First-principles data

HSE06 run on LiPrO2 (space group P21/c), Mg atom occupying a Pr lattice site (MgPr) (remark: 4f levels left out) finished: trap level E_t − E_v (+1/−1) = 0.73 eV, trap depth E_c − E_t (+1/−1) = 4.23 eV
r2SCAN+rVV10 run on C8H7CoN3O2S2 (space group P-1) finished: interlayer d-spacing of the bulk = 9.05 Å, minimum interatomic separation between neighbouring layers = 2.50 Å